We ran harmonic transition-state theory on RPBE//rev-vdW-DF2 on CH₃C(C)OH(a) → CH₃CC(a) + OH(a) on the ruthenium (0001) surface and found that its log10 k_f(200 °C) in s⁻¹ is 4.8, its log10 k_f(300 °C) in s⁻¹ is 6.2, its log10 k_f(400 °C) in s⁻¹ is 7.2 and its base-10 logarithm of the per-site reverse rate constant in s⁻¹ at 300 °C and unit coverages is 4.2. We ran harmonic transition-state theory on rev-vdW-DF2 on the MoH₂* + H* → MoH* + H₂* step on the (321) surface of Mo (remark: this method missed its lab check on barriers; only an estimate, as no saddle converged) and found that its common logarithm of the rate constant of the forward reaction in s⁻¹ per site, at 200 °C and unit coverages is 2.1, its common logarithm of the rate constant of the forward reaction in s⁻¹ per site, at 300 °C and unit coverages is 4.3, its common logarithm of the rate constant of the forward reaction in s⁻¹ per site, at 400 °C and unit coverages is 5.8 and its base-10 logarithm of the per-site reverse rate constant in s⁻¹ at 300 °C and unit coverages is 12.4.